First-principles data

DFT-r2SCAN run on K2Mg(CO3)2 [R-3m, rhombohedral] finished: density = 2.80 g/cm³, energy above competing phases = -12 meV/atom, cohesive energy = 5.30 eV/atom; vs measured: density 2.671 g/cm³ (single crystal)
r2SCAN+U+rVV10 run on AgMnO2 [C2/m] finished: density = 6.52 g/cm³, energy above competing phases = -2 meV/atom
DFT-r2SCAN run on Ba4InNbO8 [I4_1/amd, tetragonal] finished: density = 6.34 g/cm³, energy above competing phases = -34 meV/atom, cohesive energy = 5.73 eV/atom
r2SCAN+rVV10 run on Eu3BiO6 [R3, rhombohedral] finished: density = 8.10 g/cm³, cohesive energy = 5.36 eV/atom
DFT-r2SCAN run on ScTa2C3 [I4/mmm, tetragonal] finished: density = 10.77 g/cm³, energy above competing phases = 43 meV/atom, cohesive energy = 7.92 eV/atom, states at Fermi level = 0.20 per eV per atom
DFT-r2SCAN run on MnZnP [P4/nmm, tetragonal] finished: density = 5.81 g/cm³, energy above competing phases = 76 meV/atom, cohesive energy = 3.01 eV/atom, states at Fermi level = 0.29 per eV per atom
DFT-r2SCAN run on TlFe(SeO4)2 [P-3] finished: density = 4.92 g/cm³, energy above competing phases = -13 meV/atom, cohesive energy = 3.83 eV/atom
DFT-r2SCAN run on ordered Mg2Cd0.5Zn0.5N2 [R-3m, rhombohedral] finished: density = 3.86 g/cm³, energy above competing phases = 80 meV/atom, cohesive energy = 3.42 eV/atom
DFT-r2SCAN run on UB2N4 [C222, orthorhombic] finished: density = 8.50 g/cm³, cohesive energy = 6.24 eV/atom
r2SCAN+U run on MnSO4 [P-1, triclinic] finished: density = 3.51 g/cm³, energy above competing phases = 20 meV/atom; vs measured: MnSO4 (α, Cmcm): density 3.47 g/cm³ (X-ray density, from lattice constants)
DFT-r2SCAN run on Cs2IrH5 [P4/mmm, tetragonal] finished: density = 4.79 g/cm³, cohesive energy = 2.83 eV/atom
DFT-r2SCAN run on BeCN2 [R3m, rhombohedral] finished: density = 2.26 g/cm³, energy above competing phases = 63 meV/atom, cohesive energy = 5.72 eV/atom
DFT-r2SCAN run on LiTlCoS2 [I-4m2, tetragonal] finished: density = 5.54 g/cm³, energy above competing phases = 40 meV/atom, cohesive energy = 3.61 eV/atom
DFT-PBE run on SrSO4 [Cmcm, orthorhombic] finished: density = 3.36 g/cm³, energy above competing phases = -274 meV/atom, cohesive energy = 5.08 eV/atom; vs measured: SrSO4 (celestine, Pnma): density 3.955 g/cm³ (single crystal, 293 K)
r2SCAN+rVV10 run on MnO(OH)·2H2O [P2_1, monoclinic] finished: density = 2.84 g/cm³, energy above competing phases = 31 meV/atom, cohesive energy = 3.96 eV/atom
DFT-PBE run on LaZn2 [P6/mmm] finished: density = 6.52 g/cm³, cohesive energy = 2.50 eV/atom, states at Fermi level = 1.02 per eV per atom